Computed values

1. zinc-blende ZnS(110) with as many H2S as top-layer Zn, one in three dissociated to SH and H, surface S atom (bonded to H and Zn; accepting an H bond from N, donating an H bond to S; 0.3 Å above the adsorbate-free surface's top heavy atom) beside reacted HNMe2 (turned into C2H8N (with H from the slab, with no bond to the surface)), coverage 0.82 × 10¹⁴ cm⁻²: r²SCAN+rVV10 (remark: the surface is metastable, as it has a lower form; other products may be lower) d_S-H 1.35 Å, d_S-Zn 2.29 Å, H···S hydrogen-bond length (as donor) 2.66 Å, hydrogen-bond distance to the H of the donor N–H group 1.99 Å